Simulation summary

compound & symmetry & system & functional & result \\
\hline
Zr5Ti2N7 & R-3m & - & GGA-PBEsol & DOS within ~0.4 eV of EF 0.347 states/eV per atom; GH 167.5 GPa; Young's modulus (Voigt–Reuss–Hill average) 417.1 GPa; c11 480.0 GPa; c12 144.5 GPa; c13 188.3 GPa \\
Ge2BiInTe5 & P3m1 & - & SCAN+rVV10 & DOS within ~0.4 eV of EF 0.290 states/eV per atom \\
Ga2Al2N3P & R3m & neutral N vacancy (site 3 of 3), 32-site supercell & GGA-PBEsol & DOS within ~0.4 eV of EF 0.170 states/eV per atom \\
titanium copper antimonide Ti5CuSb2 & C2/c & Cu-site Zn, on 1 of 4 sublattice sites & GGA-PBEsol & DOS within ~0.4 eV of EF 1.120 states/eV per atom \\
Fe3Al4 intermetallic & C2/m & - & GGA-PBEsol & DOS within ~0.4 eV of EF 0.626 states/eV per atom; spin polarisation of the electronic states near the Fermi level -31.91 %; maximum site-projected spin moment 1.934 μ_B \\
Nb5Ir7 & Pmm2 & Ag substituting for Ir (site 5 of 5), 1 in 14 & HSE06 hybrid DFT & DOS within ~0.4 eV of EF 0.629 states/eV per atom \\
Ir3Cu intermetallic & C2/m & neutral Cu vacancy, 36-site supercell & r2SCAN meta-GGA & DOS within ~0.4 eV of EF 0.883 states/eV per atom \\
Sr5Zn6 & C2/m & Mg substituting for Zn (site 3 of 3), 1 in 18 & N12 & DOS within ~0.4 eV of EF 0.827 states/eV per atom \\
hafnium gallium nitride Hf2GaN & R3m & - & vdW-DF2 & DOS within ~0.4 eV of EF 0.348 states/eV per atom \\
barium calcium yttrium telluride Ba2CaYTe4 & P2/m & neutral Te vacancy (next to 3 Ba, 2 Ca and 1 Y), 32-site supercell & AM05 & DOS within ~0.4 eV of EF 0.381 states/eV per atom \\
Sc2IrNi3 & R-3m & - & HSE06 hybrid DFT & DOS within ~0.4 eV of EF 0.595 states/eV per atom \\
yttrium manganese germanide YMn2Ge2 & I4/mmm & neutral Y self-interstitial, 25-site supercell & mBEEF & DOS within ~0.4 eV of EF 0.544 states/eV per atom; spin polarisation of the electronic states near the Fermi level -36.27 %; M_tot per cell 33.41 μ_B; maximum site-projected spin moment 3.658 μ_B \\